ordered In0.5Ga0.5Se0.125S0.125Te0.75 (Pm)
functional: vdW-DF-C09
remark: doubtful: it includes the strain energy of another functional's geometry
energy of mixing from In2Ga2SeTe3 and In2Ga2STe3 in the R3m structure: 0.628 meV/atom